DFT results

silver indium telluride (No. 160), (11$\bar{2}$0)-oriented surface, film 9.3 angstroms in thickness
functional: DFT (LDA)
ionisation energy: 5.14 eV

HfSnSe$_2$S$_2$, two-dimensional structure
functional: RPBE
ionisation energy: 6.12 eV

AlGa$_5$P$_6$ (No. 8), (010)-oriented surface, film 11.7 angstroms in thickness
functional: HSE06@PBE
ionisation energy: 5.84 eV

Cd$_2$ZnSeTe$_2$ (No. 44), (010)-oriented surface, film 8.8 angstroms in thickness
functional: DFT-PBEsol
ionisation energy: 5.22 eV